r²SCAN gives PrRu4Sb12 (310) (Im-3, cubic) a surface energy per unit area of 1.00 J/m^2.
r2SCAN+rVV10 gives the (102) surface of AgMg2InTe4 (I-42m) a surface energy per unit area of 0.45 J/m^2.
r2SCAN+rVV10 gives In2SbTe (210) (P4/mmm, tetragonal) a surface energy per unit area of 0.53 J/m^2.
r2SCAN+rVV10 gives the (110) surface of BaCu2GeTe4 (Ama2) a surface energy per unit area of 0.35 J/m^2.
r²SCAN predicts that Na2NiVF7 (011) (Imma, orthorhombic) (remark: may be polar) has a surface energy per unit area of 0.57 J/m^2.
r2SCAN+rVV10 gives PbBi3S6 (111) (Cmc21, orthorhombic) a surface energy per unit area of 0.35 J/m^2.
r2SCAN+rVV10 predicts that B2 yttrium antimonide (110) (remark: perhaps lowered by a distortion) has a surface energy per unit area of 0.67 J/m^2.
r2SCAN+rVV10 gives NaGa2PSe2 (001) (I-4m2, tetragonal) a surface energy per unit area of 0.29 J/m^2.
DFT-LDA gives CaHf(BO3)2 (10-17) (R-3, rhombohedral) a surface energy per unit area of 0.96 J/m^2.
DFT-LDA gives Pd5Al2Si (120) (Pbam, orthorhombic) a surface energy per unit area of 1.84 J/m^2.
r²SCAN gives ScRuB2 (100) (Pnma, orthorhombic) a surface energy per unit area of 2.70 J/m^2.
r2SCAN+rVV10 gives Ti5N2 (100) (C2/c, monoclinic) a surface energy per unit area of 2.59 J/m^2.